Simulation summary

| Compound | Symmetry | Case | Functional | Remark | Result |
|---|---|---|---|---|---|
| Ti2In3Al3 | Pmmm | - | vdW-DF-C09 | - | density of states within about 0.4 eV of the Fermi level 0.655 states/eV per atom |
| Ca2Pt4ZnSi3 | P-4m2 | - | r2SCAN meta-GGA | - | density of states within about 0.4 eV of the Fermi level 0.484 states/eV per atom |
| Mg-Rh-Ga compound Mg4RhGa | I4/mcm, tetragonal | neutral gallium monovacancy, 24-site supercell, all Δμ = 0 relative to the elemental phases | PET-OMAD-S (machine-learned potential) | - | defect formation energy 1.37 eV |
| yttrium scandium indium selenide Y2ScIn3Se6 | C2/m, monoclinic | (010) surface, 18.0 Å thick film | r²SCAN+rVV10 | - | ionization energy 3.88 eV |
| indium gallium selenide InGaSe2 | P3m1, trigonal | neutral selenium monovacancy (site 2 of 4), 32-atom host supercell | DFT-LDA | - | theoretical widest gap near the Fermi level 0.382 eV; theoretical gap between filled and empty levels 0.382 eV |
| TiRuRhZn | F-43m | (110) surface, 10.6 Å film | r²SCAN+SOC | - | work function 4.55 eV |
| magnesium beryllium mercury sulfide MgBeHg4S6 | Cm, monoclinic | - | TPSS | - | energy of formation -0.48 eV/atom |
| WMoSe3Te | Pmm2 | neutral W-on-Mo antisite (site 1 of 2), 24-atom cell, from the pure elements | MACE-MPA-0 (machine-learned potential) | doubtful: it includes the strain energy of another functional's geometry | defect formation energy 0.43 eV |
| indium gallium aluminum arsenide InGaAlAs3 | P3m1, trigonal | (11-20) surface, 6.2 Å thick film | MGGAC | - | electron affinity 4.77 eV |
| palladium tin selenide PdSnSe3 | P2_1/m, monoclinic | two-dimensional crystal, 1 layer thick | optB88-vdW | - | theoretical band gap 0.00 eV |
| 1T-tantalum(IV) sulfide | - | chromium atom occupying a tantalum lattice site, 25% Cr doping | DFT-LDA | - | density of states within about 0.4 eV of the Fermi level 0.395 states/eV per atom; spin polarisation near the Fermi level -13.47 %; net spin moment of the cell 2.376 μB; largest spin moment on one atom 2.232 μB |
| IrPtGe2 | P21/m | (010) surface, 5.5 Å film | PET-MAD-S 1.6 (machine-learned potential) | - | surface energy 1.54 J/m2 |